Formula, Symmetry, Theory, m_e* [m_0]
Cd2Zn2SSe3, P3m1, PBEsol, 0.09
Cs3KAg4O4, P1, PBEsol, 1.47